DFT results

Formula & Symmetry & Case & Method & Remark & Result \\
\hline
monoclinic ordered HfS$_{1.25}$Se$_{0.75}$ & Cm, No. 8 & freestanding sheet, thickness 1 layer & HSE06@PBE & - & electron affinity (EA) 4.68 eV \\
post-perovskite magnesium metagermanate & Cmcm, No. 63 & neutral Mg vacancy defect, supercell of 30 atoms & GGA-PBEsol & - & M$_{tot}$ per cell 2.001 μ_B; largest atomic spin magnetic moment 0.306 μ_B \\
CuSnO$_2$ & - & freestanding sheet & GGA-PBEsol & - & mean nearest-neighbour (NN) spacing 2.010 angstrom; thickness d from the bottommost to the topmost atom 2.419 angstrom; lattice constant a 5.327 angstrom; cell parameter along the b axis 5.399 angstrom; Sn–neighbour distance averaged over the 4 closest atoms 2.232 angstrom; Cu–neighbour distance averaged over the 4 closest atoms 1.936 angstrom \\
rock-salt TiN & Fm-3m & (110) surface, 5.9 Å film & DFT-LDA & - & surface energy γ 3.30 J m-2 \\
orthorhombic In$_3$P$_2$Sb & C222, No. 21 & - & GGA-PBE & - & Voigt–Reuss–Hill shear modulus 25.58 GPa; Hill Young's modulus E$_H$ 65.47 GPa; Poisson's ratio ν$_H$ in the Hill approximation 0.280; Vickers hardness (empirical model) 3.863 GPa \\
Cd2Zn3S5 & R3m & - & optB88-vdW & - & computed smallest direct gap 1.394 eV \\
tetragonal ordered Hf$_{0.4}$Zr$_{0.6}$O$_2$ & I4/mmm, No. 139 & N at the O position (site 3 of 3), with 10% nitrogen & AM05 & doubtful: the moment doesn't fit the electron count, so bands are partly filled on this k-mesh & M$_{tot}$ per cell 0.714 μ_B; largest atomic spin magnetic moment 0.425 μ_B \\
LiHS & Pmc21 & neutral S vacancy (site 1 of 2), 24-atom cell & r²SCAN & - & average outward displacement of the defect's nearest neighbors -1.454 angstrom; maximum host-atom displacement Δr$_{max}$ 1.459 angstrom \\
trigonal Co$_2$NiSi$_6$ & P$\bar{3}$m1, No. 164 & neutral Ni vacancy defect, supercell of 36 atoms & DFT-LDA & - & average outward displacement of the defect's nearest neighbors -0.069 angstrom; maximum host-atom displacement Δr$_{max}$ 0.086 angstrom \\
cubic manganese (Mn) & Fm$\bar{3}$m, No. 225 & (110) surface, 12.4 Å slab & WC & doubtful & mean density of states in a window of roughly ±0.2 eV centred on E$_F$ 1.475 states/eV per atom \\
pyrite palladium diselenide & - & As at the Se position, with 12.5% arsenic & r²SCAN & - & mean density of states in a window of roughly ±0.4 eV centred on E$_F$ 0.516 states/eV per atom \\
rhombohedral In$_2$CS & R3m, No. 160 & (11$\bar{2}$0) surface, 3.8 Å slab & DFT-LDA & - & VBM depth below vacuum 5.36 eV \\
CdZnS2 & P63mc & (10-10) surface, 6.9 Å film & HSE & - & computed smallest direct gap 2.511 eV \\
trigonal InAlAsSb & P3m1, No. 156 & Ga at the Al position (site 3 of 3), substitution level 1/9 & r²SCAN & - & lattice constant a 4.325 angstrom; c-axis length 21.38 angstrom; average nearest-neighbor distance at the 4-coordinate dopant site 2.606 angstrom; volume change per atom -0.087 % \\
TaWN2 & Pmm2 & neutral Ta vacancy (site 1 of 2), 24-atom cell & r²SCAN & - & average outward displacement of the defect's nearest neighbors 0.093 angstrom; maximum host-atom displacement Δr$_{max}$ 0.123 angstrom \\
orthorhombic ordered Hf$_{0.5}$Zr$_{0.5}$O$_2$ & Pmmn, No. 59 & (100) surface, 5.3 Å slab & BLYP & - & electron affinity (EA) 1.63 eV \\